DFT results

When interstitial H near the SiO$_2$/Si(111) interface (2.5 Å into the Si from interface 2, bonded to 2 Si at charge +1, bonded to 1 Si at charge -1) is calculated with HSE06 (remark: one site in one model; a metastable level; this method missed its lab check; includes rebonding), the ε$_{vert}$(-1→0) − E$_V$(Si) is 0.36 eV, the Franck-Condon shift in the final state of the -1 → 0 charge transition is 0.25 eV and the total mass-weighted displacement, 0/-1 is 5.8 amu^½ Å.